Calculated properties

amorphous SiO2 with 4.1 OH per nm², bis(ethylbenzene)molybdenum adsorbed, 1.45 nm² cell by r2SCAN+rVV10 (remark: one patch of a glass that a learned potential made; the slab has a lower form) → shortest distance from the molecule's Mo to the surface's H 2.83 angstrom, net Bader charge on the adsorbed molecule 0.12 e
gaseous TiCpBr, name: bromo(cyclopentadienyl)titanium by PBE0-D3(BJ)//ωB97X-D3(BJ) (remark: not checked against measurements; a ground state's spin is unsure) → adiabatic EA 0.69 eV, negative-ion vertical detachment energy 0.73 eV
imidazole adsorbed on bare RuO2(110), molecular adsorption, coverage 0.85 nm⁻² by r2SCAN+rVV10 (remark: this method missed its lab check; the slab's magnetism is unchecked; the slab's magnetism is probably much exaggerated) → E_ads (negative for stable adsorption) -2.22 eV
dissociative ionization of gaseous GaCl2(AsH3) into GaCl(AsH3) + Cl⁺ + 2 e⁻ by electron impact by B2GP-PLYP-D3(BJ)//ωB97X-D3(BJ) (remark: not checked against measurements) → thermochemical threshold Eth(0 K) 15.14 eV
Zr(NEtMe)4 adsorbed on bare monoclinic ZrO2(-111), molecular adsorption, coverage 0.75 nm⁻² by rev-vdW-DF2//r2SCAN+rVV10 (remark: not checked against measurements) → E_ads (negative for stable adsorption) -2.97 eV
surface reaction TiCl_ad → Ti_ad + Cl_ad on the Al termination of γ-TiAl(110) by harmonic transition-state theory on r2SCAN+rVV10//rev-vdW-DF2 (remark: the same calculation in rev-vdW-DF2 missed its lab check on barriers; the energy of spin polarization is rev-vdW-DF2's; the slab's lower magnetic state isn't used) → log10 of the rate constant of the forward reaction in s⁻¹ at 200 °C 0.6, log10 of the rate constant of the forward reaction in s⁻¹ at 300 °C 2.6, log10 of the rate constant of the forward reaction in s⁻¹ at 400 °C 4.0, common logarithm of the rate constant of the back reaction in s⁻¹ per site, at 300 °C and unit coverages 11.8
beta-SiC, substitutional I on the C site by G0W0@r2SCAN + r2SCAN relaxation energies (remark: an unsure finite-size correction; not converged with the cell's size; not checked against measurements) → (2+/3+) thermodynamic transition level above the valence band edge 1.43 eV, (+/2+) thermodynamic transition level above the valence band edge 1.80 eV
wurtzite GaN (P63mc), Sb on N's site, charge +1, spin 1/2, about C1 symmetry, nucleus: Sb with 4 Ga at 2.40 to 2.48 Å, part of the defect and with the most spin by hybrid DFT (HSE06) (remark: the isotropic part lacks core polarization) → A_iso(¹²¹Sb) -159 MHz, axial hyperfine parameter b of ¹²¹Sb (A∥ = A_iso + 2b) 404 MHz